Calculated properties

## Rb<sub>3</sub>TlTe<sub>4</sub> (space group Immm)
r²SCAN+rVV10 results
electron occupation of the 4p subshell per rubidium atom: 6.0
normalized first moment of the occupied Rb 4p projected density of states about the VBM: -11.24 eV
electron occupation of the 6s subshell per thallium atom: 1.9
normalized first moment of the occupied Tl 6s projected density of states about the VBM: -5.16 eV
electron occupation of the 6p subshell per thallium atom: 1.3
electron occupation of the 5s subshell per tellurium atom: 1.8

## NaCuNpBr6 (space group P-31c)
r²SCAN+U+rVV10 results
electron occupation of the 3d subshell per copper atom: 9.9
normalized first moment of the occupied Cu 3d projected density of states about the VBM: -1.21 eV
electron occupation of the 6d subshell per neptunium atom: 2.2
electron occupation of the 5f subshell per neptunium atom: 3.9
normalized first moment of the occupied Np 5f projected density of states about the VBM: -1.28 eV
electron occupation of the 4p subshell per bromine atom: 5.4

## Y2GeTe (space group R3m)
r²SCAN+rVV10 results
electron occupation of the 4d subshell per yttrium atom: 1.9
electron occupation of the 4s subshell per germanium atom: 1.4
occupied Ge 4s band centre relative to E<sub>F</sub>: -7.78 eV
electron occupation of the 4p subshell per germanium atom: 3.3
occupied Ge 4p band centre relative to E<sub>F</sub>: -1.33 eV
electron occupation of the 5s subshell per tellurium atom: 1.7

## La3BiNSe (space group P21/m)
r²SCAN+rVV10 results
electron occupation of the 5d subshell per lanthanum atom: 1.7
occupied La 5d band centre relative to E<sub>F</sub>: -2.79 eV
electron occupation of the 4f subshell per lanthanum atom: 0.2
occupied La 4f band centre relative to E<sub>F</sub>: -2.31 eV
electron occupation of the 6s subshell per bismuth atom: 1.6
occupied Bi 6s band centre relative to E<sub>F</sub>: -10.68 eV

## Tl3PbI5 (space group P212121)
r²SCAN+rVV10 results
electron occupation of the 5p subshell per iodine atom: 5.2
normalized first moment of the occupied I 5p projected density of states about the VBM: -1.32 eV

## Ti<sub>4</sub>Sb<sub>3</sub> (space group I-43d)
DFT-r2SCAN results
electron occupation of the 3d subshell per titanium atom: 3.1
occupied Ti 3d band centre relative to E<sub>F</sub>: -1.77 eV
electron occupation of the 5s subshell per antimony atom: 1.5
occupied Sb 5s band centre relative to E<sub>F</sub>: -10.38 eV
electron occupation of the 5p subshell per antimony atom: 3.8
occupied Sb 5p band centre relative to E<sub>F</sub>: -3.75 eV

## BaPtSbO6 (space group P312)
DFT-r2SCAN results
electron occupation of the 5p subshell per barium atom: 5.9
occupied Ba 5p band centre relative to E<sub>F</sub>: -10.83 eV
electron occupation of the 5d subshell per platinum atom: 7.3
occupied Pt 5d band centre relative to E<sub>F</sub>: -4.39 eV
electron occupation of the 5s subshell per antimony atom: 0.7
occupied Sb 5s band centre relative to E<sub>F</sub>: -8.02 eV

## CsKPbF<sub>6</sub> (space group P312)
DFT-r2SCAN results
electron occupation of the 5p subshell per cesium atom: 6.0
normalized first moment of the occupied Cs 5p projected density of states about the VBM: -3.77 eV
electron occupation of the 3p subshell per potassium atom: 6.0
normalized first moment of the occupied K 3p projected density of states about the VBM: -8.92 eV
electron occupation of the 6s subshell per lead atom: 0.8
normalized first moment of the occupied Pb 6s projected density of states about the VBM: -5.37 eV

## Lu2MoO6 (space group I41/acd)
DFT-r2SCAN results
electron occupation of the 5d subshell per lutetium atom: 1.2
normalized first moment of the occupied Lu 5d projected density of states about the VBM: -2.87 eV
electron occupation of the 4f subshell per lutetium atom: 14
normalized first moment of the occupied Lu 4f projected density of states about the VBM: -1.87 eV
electron occupation of the 4d subshell per molybdenum atom: 3.4
normalized first moment of the occupied Mo 4d projected density of states about the VBM: -5.12 eV

## BaCa2WN4 (space group Pbca)
DFT-r2SCAN results
electron occupation of the 5p subshell per barium atom: 6.0
normalized first moment of the occupied Ba 5p projected density of states about the VBM: -11.68 eV
electron occupation of the 5d subshell per tungsten atom: 3.8
normalized first moment of the occupied W 5d projected density of states about the VBM: -3.05 eV
electron occupation of the 2p subshell per nitrogen atom: 4.5
normalized first moment of the occupied N 2p projected density of states about the VBM: -1.63 eV

## Sc<sub>5</sub>ZrRu<sub>6</sub> (space group Immm)
DFT-r2SCAN results
electron occupation of the 3d subshell per scandium atom: 1.8
occupied Sc 3d band centre relative to E<sub>F</sub>: -1.82 eV
electron occupation of the 4d subshell per zirconium atom: 3.0
occupied Zr 4d band centre relative to E<sub>F</sub>: -2.33 eV
electron occupation of the 4d subshell per ruthenium atom: 7.5
occupied Ru 4d band centre relative to E<sub>F</sub>: -1.74 eV

## Rb<sub>2</sub>KIrO<sub>6</sub> (space group Fm-3m)
DFT-r2SCAN results
electron occupation of the 2p subshell per oxygen atom: 4.8
normalized first moment of the occupied O 2p projected density of states about the VBM: -1.79 eV